Computed values

Within transition-state theory on r2SCAN+rVV10, the reaction Mo(CO)6 → Mo(CO)5* + CO at a full inhibitor layer of methanesulfonic acid (bound by MeSO3H + OH* → CH3SO3* + H2O; 3.4 per nm²) on amorphous SiO2 surface bearing 4.1 OH groups per nm² (A = 1.45 nm², P = 10 Pa) (remark: not checked against measurements; one patch of a glass that a learned potential made; the slab has a lower form; with estimated vibrations) is found to have a log10 of the prefactor of the reaction from the adsorbed state in s⁻¹ (250 °C) of 12.1 and a log10 of the rate constant of the reaction from the adsorbed state in s⁻¹ (250 °C) of -7.2.
The reaction Ru(dmbd)(CO)3 → Ru(dmbd)(CO)3* (between the inhibitors; Ru(dmbd)(CO)3 = tricarbonyl(2,3-dimethylbutadiene)ruthenium) at a full inhibitor layer of ethanol (bound by EtOH → C2H5O* + ½ H2; 5.7 per nm²), less one molecule per cell, on Ru (0001), bare (A = 1.57 nm², P = 10 Pa) was studied in transition-state theory on r2SCAN+rVV10 (remark: not checked against measurements; from a constrained structure, not a true saddle; the inhibitors move aside, over an unknown barrier; the top may be a constrained point on the way into the layer; with estimated vibrations), where its log10 of the prefactor of the reaction from the adsorbed state in s⁻¹ (250 °C) equals 12.1 and its log10 of the rate constant of the reaction from the adsorbed state in s⁻¹ (250 °C) equals 1.2.
The reaction HfCp(NMe2)3 → Hf(C5H5)(NMe2)2* + NMe2* (HfCp(NMe2)3 = (cyclopentadienyl)tris(dimethylamido)hafnium) at a full inhibitor layer of octylphosphonic acid (bound by OctPO3H2 → PC8H18O3* + ½ H2; 5.4 per nm²) on W (110), bare (A = 1.48 nm², P = 10 Pa) was studied in transition-state theory on r2SCAN+rVV10 (remark: not checked against measurements; a structure isn't fully relaxed; a surface atom is drawn up, over an unknown barrier; from a constrained structure, not a true saddle; its electronic state is in doubt; with estimated vibrations), where its log10 of the prefactor of the reaction from the adsorbed state in s⁻¹ (250 °C) equals 8.2 and its log10 of the rate constant of the reaction from the adsorbed state in s⁻¹ (250 °C) equals -124.8.